Calculated properties

r2SCAN+rVV10 and r2SCAN run on MgCd4Se5 (R3m) finished: electron Frohlich coupling = 0.447, electron polaron binding = 12 meV, electron polaron mass = 0.13 m_e, hole Frohlich coupling = 1.22, hole polaron binding = 34 meV, hole polaron mass = 1.3 m_e
r2SCAN+U run on thulium orthoferrite (Pnma, orthorhombic), at a temperature of 300 K finished: lattice thermal conductivity = 5.0 W/(m K), isotopically pure lattice thermal conductivity = 5.0 W/(m K), lattice thermal conductivity in 100 nm grains = 3.3 W/(m K), lattice thermal diffusivity = 1.7 mm²/s, isochoric heat capacity = 2.99 MJ/(m³ K), heat capacity weighted anharmonic linewidth percent of frequency = 2.6
r²SCAN run on terbium arsenate (I4_1/amd, tetragonal), at a temperature of 300 K finished: frequency below which heat is carried in 100 nm grains (50%) = 82 cm-1, frequency below which heat is carried in 100 nm grains (90%) = 203 cm-1
r2SCAN+rVV10 run on Ba2SrB2S6 (C2/m, monoclinic) finished: mean on site force constant (Ba) = 53 N/m, mean on site force constant (Sr) = 99 N/m, mean on site force constant (B) = 291 N/m, mean on site force constant (S) = 151 N/m